RuH<sub>2</sub>(CO)⁺ (isomerized) + CO + 2e⁻ channel in electron-impact ionization of gas-phase RuH<sub>2</sub>(CO)<sub>2</sub> by PBE0-D3(BJ)//ωB97X-D3(BJ) (remark: not checked against measurements; a ground state's spin is unsure) → thermochemical threshold E<sub>th</sub>(0 K) 9.93 eV
the gas-phase ion-pair formation e⁻ + Fe(C6H6) → Fe⁻ + C6H6⁺ + e⁻ by ωB97M-V//ωB97X-D3(BJ) (remark: not checked against measurements; unsure, as CCSD(T) disagrees; spin-contaminated) → thermochemical threshold E<sub>th</sub>(0 K) 9.26 eV